Formula & Functional & Barrier height for holes going from the first layer to the second layer [eV] & Calculated energy gap of the first layer [eV] & Calculated energy gap of the second layer [eV] \\
\hline
Sr0.5Pb0.5Zr0.75Ti0.25O3/PbSn0.5Ti0.5O3, pseudomorphic on PbSn0.5Ti0.5O3(001) & a dielectric-dependent hybrid + spin-orbit coupling & 0.087 & 3.565 & 3.298 \\